DFT results

ScV4Ru5 (P4/mmm) was studied in MACE-MPA-0 (machine-learned potential), where its bulk modulus B equals 125 GPa.